Q: What does HSE06 on r2SCAN geometries give for an O atom (neighbours Ga at 1.85 Å (which has 5 O), Ga at 1.85 Å (5 O), In at 2.07 Å (5 O); 3.45 Å from the defect) at interstitial H (charge -1; as H on metal; nearest metals In at 1.8 Å, Ga at 2.2 Å, Ga at 2.5 Å, Ga at 2.7 Å and In at 2.8 Å) in amorphous In-Ga-Zn oxide (In:Ga:Zn = 1:4:1) (remark: such values missed their lab check; a learned potential made the glass; usually not the lowest form at this charge; includes a lasting rearrangement of the glass)?
A: The oxygen-17 quadrupolar coupling C_Q is 4.87 MHz and the electric-field-gradient (EFG) asymmetry η is 0.62.

Task: estimate the harmonic transition-state theory on rev-vdW-DF2 result for Si3H8* → SiH3SiH2SiH2* + H* over Si-terminated NbSi2(10-12) in the presence of 7.8 CH3O per nm² (slab cell with a surface area of 1.53 nm²) (remark: this method missed its lab check on clean surfaces' barriers; the barrier may be too high, as the path starts above the reactants' lowest state; the surface itself rearranges; the layer rearranges into a higher form than its reference, and a lower one may exist).
Answer: log10 of the reactive sticking coefficient at 300 °C, neglecting site blocking by the layer -18.9

Task: estimate the optB88-vdW//rev-vdW-DF2 result for the reaction of adsorbed CH3OH with adsorbed O to give adsorbed CH3O and adsorbed OH on Mo(110) pre-covered with 10.7 O atoms per nm² (slab cell with a surface area of 1.12 nm²) (remark: not checked against measurements; the layer rearranges into a lower form than its reference; the layer has a lower arrangement that the search missed).
Answer: reaction energy for separately adsorbed reactants and products -0.79 eV

Q: What does PBEsol with a finer k-mesh on r2SCAN+rVV10 geometries give for the short-circuited W(110)/Pca2_1-Hf0.5Zr0.5O2(001)/W(110) heterostructure (8 cation planes thick, ordered alloy, bcc W strained to fit the film, abrupt single-domain model, polarization counted from cubic fluorite, with Ta in place of all the outermost cations and 1/2 O added for each outermost cation at its top interface, at the bottom electrode) (remark: the same calculation in r2SCAN+rVV10 missed its lab check; includes any change in the interface's bonding)?
A: The ferroelectric modulation of the electron barrier height (polarisation away from minus towards the electrode) is -0.48 eV.